{"compound": "Sr2Ir3ZnSi4", "space_group": "P-4m2", "method": "r2SCAN meta-GGA", "cell volume per atom [Å³ per atom]": 18}
{"compound": "rhombohedral ScHfAs₂", "space_group": "R3̄m", "method": "r2SCAN meta-GGA", "average QTAIM atomic volume of Sc [Å³]": 11.0, "average QTAIM atomic volume of Hf [Å³]": 14.1, "average QTAIM atomic volume of As [Å³]": 27.4}
{"compound": "monoclinic InSn₄Bi", "space_group": "C2/m", "method": "r2SCAN meta-GGA", "reflectance dip wavelength [nm]": 720, "reflectivity at the dip [%]": 76}
{"compound": "cubic In₃CrF₆", "space_group": "Fm3̄m", "method": "r2SCAN+U", "electric field gradient Vzz at Cr [×10²¹ V/m²]": 0.00, "electric field gradient Vzz at F [×10²¹ V/m²]": 7.22, "asymmetry parameter η of the F EFG tensor": 0.00}
{"compound": "tetragonal PdCrGeO₆", "space_group": "P4₂nm", "method": "r2SCAN meta-GGA", "slope of Eg versus pressure [meV/GPa]": 3.9, "calculated band-gap deformation potential dE_g/d ln V [eV]": -0.96, "calculated dE_g^dir/d ln V [eV]": -0.89, "volume dependence of the magnetic moment, ∂ln m/∂ln V": 0.43, "bulk modulus (K) [GPa]": 248}
{"compound": "monoclinic CsCrV₂O₇", "space_group": "P2/c", "method": "r2SCAN+U", "modulus of elasticity in shear [GPa]": 41.7, "Young's modulus E [GPa]": 104, "Poisson coefficient": 0.25, "density ρ [g/cm^3]": 4.52, "bulk modulus (K) [GPa]": 57.3, "universal elastic anisotropy (AU)": 2.2}
{"compound": "tetragonal CsRb₂CdBr₅", "space_group": "I4/mcm", "method": "r2SCAN+rVV10", "average partial charge on cesium by Bader partitioning [e]": 0.86, "average partial charge on rubidium by Bader partitioning [e]": 0.84, "average partial charge on cadmium by Bader partitioning [e]": 1.00, "average partial charge on bromine by Bader partitioning [e]": -0.71}
{"compound": "Co3RhIr2", "space_group": "P21/m", "method": "r2SCAN meta-GGA", "magnetic moment per atom [μ_B/atom]": 1.3}